DFT results

Calculations on Ru₂Co₂CuAl₅ (110) in P4/mmm, No. 123 (4.2 Å thin film) with r²SCAN (remark: doubtful) yield a work function of 4.69 eV.
With HSE06, we obtain for ordered Na₀.₈Li₀.₂I (100) in Immm, No. 71 (6.7 Å thin film) an ionization energy of 6.09 eV.
With r²SCAN+D3(BJ), we obtain for a sheet of TaSe2 in Cmce (2 layers) a cleavage energy of 0.45 J/m2.
With r²SCAN+rVV10, we obtain for FrCdI₃ (001) in C2/m, No. 12 (12.2 Å thin film) a theoretical band gap of 3.38 eV.
Calculations on Co substituting for Si (next to 2 Si and 6 Zr) in ZrSi2 in C2/c (1 in 20) with r²SCAN+rVV10 yield a substitution energy of 1.09 eV.
Calculations on NbPtSi in Pnma, No. 62 with HSE06 yield a density of states within about 0.4 eV of the Fermi level of 0.418 states/eV per atom.
With r²SCAN, we obtain for tellurium on the phosphorus site (TeP) in SrAu₂P in I4̄m2, No. 119 (1 of 9 replaced) a density of states within about 0.4 eV of the Fermi level of 0.324 states/eV per atom.
Calculations on HfZrTiSiO₈ in I4̄, No. 82 with r²SCAN (remark: doubtful: it includes the strain energy of another functional's geometry) yield an energy of mixing from HfZrTi2O8 and HfZrSi2O8 in the I-4 structure of -5.097 meV/atom.
Calculations on SbS₂ in C2/m, No. 12 with HISS yield a theoretical smallest direct gap of 2.519 eV.
Calculations on antimony on the niobium site (SbNb) (site 1 of 2) in Nb₃S₄ in P3̄m1, No. 164 (1 of 12 replaced) with r²SCAN+D3(BJ) yield a lattice constant a of 3.312 Å, a lattice constant c of 12.82 Å, a mean distance from the doped site to its 6 nearest neighbours of 2.700 Å and a change in volume per atom of 2.849 %.
Calculations on a neutral S-on-Se antisite (site 2 of 5) in a sheet of Hf2TaSSe5 (27-atom cell, from the pure elements) with HSE06 (remark: doubtful: it includes the strain energy of another functional's geometry) yield a defect formation energy of -0.30 eV.
Calculations on Zn substituting for In in La6In2C in Fm-3m (1 in 8) with PBEsol yield a density of states within about 0.4 eV of the Fermi level of 1.024 states/eV per atom.
With LDA, we obtain for the (110) surface of CrRuIrGa in F-43m (6.3 Å film) (remark: not the ground state) a net moment of 0.45 μB/atom.
With HSE06, we obtain for a neutral silver antisite on the arsenic site (AgAs) (4-fold site) in Ba₂Ag₄BiAs₃ in P4̄m2, No. 115 (30-atom host supercell) a density of states within about 0.4 eV of the Fermi level of 0.232 states/eV per atom.
With PBEsol, we obtain for barium on the strontium site (BaSr) (14-fold site) in Sr₁₀Si₁₀O in C2/m, No. 12 (1 of 20 replaced) a substitution energy of 0.75 eV.
Calculations on a neutral vacant selenium site (VSe) (site 4 of 5) in ordered TaWSe₂.₅Te₁.₅ in P1, No. 1 (24-atom host supercell) with r²SCAN+rVV10 yield a density of states within about 0.4 eV of the Fermi level of 0.333 states/eV per atom.
With PET-OMat-S (machine-learned potential), we obtain for Mg2Au4CuSn in R-3m a lowest optical phonon at the zone centre (negative if imaginary) of 40.16 cm⁻¹.
With LDA, we obtain for La2Ir2Pt4Zn in C2/m (remark: doubtful: it includes the strain energy of another functional's geometry) an energy of formation of -0.60 eV/atom.
With PBEsol, we obtain for CeSn (101̄0) in P6₃/mmc, No. 194 (11.3 Å thin film) (remark: doubtful) a density of states within about 0.2 eV of the Fermi level of 6.851 states/eV per atom.
With PBEsol, we obtain for Co3Pd in I4/mmm a volume of 11.6 Å³/atom.
Calculations on Ir₂Rh₃ (010) in P2₁/m, No. 11 (7.6 Å thin film) with TM yield a theoretical band gap of 0.00 eV.
Calculations on Hf₅RuZn₄ in P4/mmm, No. 123 with PBEsol yield an energy of formation of -0.32 eV/atom.
With r²SCAN+D3(BJ), we obtain for lanthanum on the strontium site (LaSr) in melilite-type Sr₂CuSi₂O₇ (1 of 8 replaced) a net spin moment of the cell of 3 μB and a largest spin moment on one atom of 0.593 μB.
With r²SCAN, we obtain for La₅CoAu₂ (010) in Pbam, No. 55 (6.2 Å thin film) a work function of 3.00 eV.